First-principles data

* a-InGaZnO4 (cooling rate 3 K/ps), O atom (bonded to 1 In, 1 Ga and 1 Zn at 1.81 to 2.17 Å), defect-free, quenched sample 4: LAK on r2SCAN geometries (remark: such values missed their lab check; a learned potential made the glass) C_Q(¹⁷O) 5.37 MHz
* gas-phase dissociative electron attachment e⁻ + GaHMeCl → GaMeCl + H⁻: CCSD(T)//ωB97X-D3(BJ) (remark: not checked against measurements) thermochemical threshold at 0 K 2.64 eV
* GaN(0001), with three Cl for every four top Ga atoms, etch step *GaCl2 + *N + HF(g) + H2O(g) → *GaCl2-F + *N-H + H2O(g) (HF splitting its H-F bond over GaCl2 and N, with H2O as the proton's relay), 1.05 nm² cell: r2SCAN+rVV10 (remark: other bonds change too; the polar slab has an unscreened field; the saddle covers only a later part of the step) ZPE correction to the activation energy from the adsorbed state -0.11 eV, zero-point energy correction to the transition-state energy, relative to the separated reactants 0.06 eV
* 0.25 ML O(fcc)/Ir(111)-(2×2), Ta atom (bonded to 5 Cl, and to O of the surface) of intact adsorbed TaCl5, coverage 0.98 per nm²: PBEsol ΔSCF on r2SCAN+rVV10 geometries (remark: not checked against measurements; at best metastable, as a reacted form is lower; a bond of the surface opens; less sure for a transition metal in a compound) XPS chemical shift of Ta 4f7/2 vs. Ta bonded to 5 Cl in TaCl5(g) (adsorbate-free surface work function added) -3.07 eV
* α-cristobalite SiO2(101) with 4.9 single silanols per nm², reaction O-Hf(NEtMe)3* + O3 → O-Hf(NEtMe)2(NMeCHMe-OOOH)* (oxidant's insertion; following O-H* + Hf(NEtMe)4 → O-Hf(NEtMe)3* + HNEtMe; the grafted Hf is bonded to one O and one OH of the surface), 1.63 nm² cell: HSE06-D3(BJ)//r2SCAN+rVV10 (remark: not checked against measurements; a higher saddle may lie on the way; a spin crossing wasn't calculated; one determinant describes ozone poorly) ETS − E(separated reactants) -0.82 eV, Eb,rev from an intermediate state 1.66 eV
* *SiH2I2 → *SiH2I + *I on C54-TiSi2(111) (Si-terminated): rev-vdW-DF2 (remark: not checked against measurements; a pose with a barely broken bond is lower) reaction energy for separately adsorbed reactants and products -0.97 eV
* Cl-covered Si(001)-2×1, reaction SiCl2(g) + Cl* → SiCl3* (insertion in a surface bond) at a surface Ge atom next to Ge, 2.36 nm² cell: r2SCAN+rVV10 (remark: not checked against measurements) E_ads of the unreacted molecule (negative = bound) -0.32 eV, product energy referenced to the separated reactants -2.05 eV
* CFBrI⁻ + Br dissociation channel of isolated CFBr2I⁻: ωB97M-V//ωB97X-D3(BJ) (remark: not checked against measurements) energy change on dissociation at 0 K 1.72 eV
* the bcc W(110) / 4 atomic planes of bcc Ta(110) / hcp Ru(0001) junction, listed from the bottom up, matched at 5:5:6 surface cells, strained by up to 2.7%, each crystal's close-packed rows turned from the last one's by 0° then 19°: LAK + Landauer transport (remark: the same calculation in r2SCAN missed its lab check on sharp joins of pure metals; an idealized interface) area-specific resistance 2.41 fΩ m², ⟨R⟩ for electrons impinging from the bottom W lead 56.9 %, mean electron reflection probability for incidence from the upper Ru 83.0 %, specific Landauer conductance (per unit area) 0.2908 ×10¹⁵ S/m²
* 1T-HfS2 (space group P-3m1), interstitial Al: r2SCAN+rVV10 dNN(Al–S) at q = +3 2.45 Å
* substitutional Ba_Pb at the 180° domain boundary on (100) in tetragonal PbTiO3, with a and b clamped to SrTiO3, charge 0, defect at (0, 0, 0) of the non-polar parent's cell, one defect per 65 Å² of wall, wall moving held flat: HSE06 on r2SCAN+rVV10 geometries (remark: not checked against measurements; may not be converged with the cell's length) barrier to the wall stepping through the defect in the more favourable direction 0.325 eV, energy barrier for the domain wall to step through the defect in the harder direction 0.475 eV, overall migration barrier of the domain wall past the defect in the easier direction 0.586 eV, overall energy barrier for the domain wall to pass the defect, harder direction 0.588 eV, total barrier to moving the same area of domain wall with no defect present 0.402 eV
* Hf (single atom) / free-standing pristine 1L 1T-PtSe2, where it lands: r2SCAN+rVV10 atoms-in-molecules (AIM) charge on Hf 2.05 e, m_Hirshfeld(Hf) 0.00 Bohr magnetons, M_tot 0 Bohr magnetons, minimum Hf–Pt separation 2.50 Å, minimum Hf–Se separation 2.56 Å
* SiHBr3 adsorbed on Si-terminated Mo3Si(110): r2SCAN+rVV10//rev-vdW-DF2 (remark: the same calculation in rev-vdW-DF2 missed its lab check; some starts fell apart, so it may be short-lived) E_ads (negative if bound) -0.64 eV, formation energy relative to HBr(g), SiH4(g) and H2(g) -3.05 eV
* dissociation of Al(acac)(CH3)* into Al(CH3)* and acac* on Al/Ni-terminated NiAl(110), acac: acetylacetonate: r2SCAN+rVV10//rev-vdW-DF2 (remark: this method puts whole depositions too far uphill) reaction energy for separately adsorbed reactants and products 0.86 eV
* isolated slab with 8 metal-atom layers built from bulk ferroelectric Pca21 ZrO2 in the (111) orientation, polar axis c, with 4 H2O taken up on each face per 46 Å² cell: one-shot HSE06 on r2SCAN+rVV10 orbitals and geometries (remark: not checked against measurements; some molecules are loosely bound and turn easily; sensitive to the arrangement of H) ΔIP vs. bare film (bulk VBM reference, mean of both surfaces) -0.68 eV
* ZrO2:La,Gd (P21/c monoclinic), La on 3.12% and Gd on 3.12% of cation sites, compensating vacancies on 1.56% of O sites, stress-free, one quasi-random Zr30LaGdO63 cell: r2SCAN+rVV10 (remark: not checked against measurements) bulk modulus (Voigt–Reuss–Hill average) 155 GPa, Hill average of the shear modulus, μH 87 GPa
* AlN, tungsten substituting for aluminum (W_Al), charge +1, 2 unpaired electrons, no free-carrier scattering, 1e20 defects/cm³, averaged over directions: PBEsol (partly with r2SCAN force constants) + T-matrix and Boltzmann transport (remark: the same calculation in r2SCAN missed its lab check on dopants that give free carriers; the defect's scattering is probably a little low; leaves out scattering by the defect's spin or reorientation) κph at T = 200 K 119 W/m-K, κph at T = 400 K 81.5 W/m-K, κph at T = 600 K 61.3 W/m-K
* β-Si3N4(0001) surface terminated with 6.0 OH nm⁻² and 6.0 NH nm⁻², reaction EtOH → OEt* + H* (by O-H scission, opening one of the surface's Si-N bonds; EtOH = ethanol), 1.50 nm² cell: optB88-vdW//r2SCAN+rVV10 (remark: not checked against measurements; the slab has a lower form) reaction energy from the separated reactants to the adsorbed products 0.34 eV
* O vacancy with added Cl near the amorphous HfO2/amorphous In2O3 interface, 6.5 Å into the amorphous In2O3 from interface 1: DFT (r2SCAN) (remark: one site in one model; shallow levels aren't counted) stable charge q between the valence and conduction band edges of a-In2O3 1 e
* Br-doped SnO2 (P42/mnm, 3.12% of O sites substituted, 1.7×10²¹ cm⁻³), periodic array of neutral dopants, at the undoped r2SCAN lattice, site symmetry m, no spin-orbit coupling: LAK on r2SCAN geometries (remark: the same calculation in HSE06 missed its lab check; another form is close in energy, and other methods may prefer it) height of the Fermi level above the valence band top 3.702 eV, upward shift of the absorption onset energy 1.749 eV, optical m* for n-type carriers 0.474 m_0, unscreened free-carrier plasma energy 2.24 eV
* gaseous HfOF, name: fluorooxohafnium: ωB97X-D3(BJ) zero-point energy 0.112 eV
* single B dopant replacing a host atom 3.1 Å under the W(100) surface, B relaxes off the site: RPBE on rescaled rev-vdW-DF2 geometries (remark: the same calculation in rev-vdW-DF2 missed its lab check on pure metals) reaction energy of B-for-W substitution by BH3 gas, with 3/2 H2(g) and solid W as by-products 1.47 eV, energy of the impurity at this site relative to the same kind of site 4.6 Å deep (negative means more stable here) -0.64 eV
* O2(ads) → 2 O(ads) on Rh(111) covered with 6.0 CO nm⁻², 1.01 nm² cell: rev-vdW-DF2 (remark: this method missed its lab check on clean surfaces' barriers) transition-state energy relative to the adsorbed reactant 0.18 eV, reverse barrier referenced to the products adsorbed separately 2.49 eV, change in apparent activation energy relative to the clean surface, both measured from the gas phase 0.32 eV
* bare Mo(110), O atom (bonded to H and C, and to Mo of the surface) of intact adsorbed BuOH, coverage 0.89 per nm²: r2SCAN ΔSCF on r2SCAN+rVV10 geometries (remark: not checked against measurements) core-level O 1s binding-energy shift (relative to O bonded to H and C in gaseous BuOH, after adding the adsorbate-free surface's work function) -0.50 eV, initial-state part of the O 1s shift (relative to O bonded to H and C in gaseous BuOH, after adding the adsorbate-free surface's work function) 2.71 eV, final-state (screening) part of the O 1s shift (relative to O bonded to H and C in gaseous BuOH, after adding the adsorbate-free surface's work function) -3.21 eV